Calculations on Sn$_{2}$S$_{3}$Se (Cm) (42% unlike-species pairs, Cm ordering) with PBE+D3(BJ) yield an energy relative to the Cm order with 38% unlike pairs of -0.519 meV/atom.